First-principles data

BaSr3Bi2O (space group I4mm) by r²SCAN -> ΔHf -1.7 eV atom⁻¹
C4Nb3V (space group #65) by r²SCAN -> ΔHf -0.6 eV atom⁻¹
O19Os4Sr7 (space group #12) by r²SCAN -> theoretical density 7.14 g/cm^3, E_compound − E_competing phases -6 meV per atom, crystal binding energy relative to isolated atoms 5.52 eV atom⁻¹, N(EF) 0.28 per eV per atom
CuPSnTe (space group #160), (11-26) surface plane by r2SCAN+rVV10 -> surface energy γ 0.6 J/m2
RuSeTe (space group #198) by r2SCAN+rVV10, under hydrostatic pressure -> bulk modulus under hydrostatic pressure 137 GPa
Sc8Te (space group #139) by r²SCAN -> ΔHf -0.2 eV atom⁻¹
ZrTi2 (space group P6/mmm), (20-21) surface by DFT-LDA -> surface energy γ 2.1 J/m2
titanium nitride by the RPA on formation and cohesion (on r2SCAN's orbitals) (remark: from hcp Ti) -> formation energy in the random phase approximation -1.76 eV atom⁻¹ [measured: formation enthalpy -336 kJ/mol, or -1.74 eV/atom (NaCl type, 298 K)]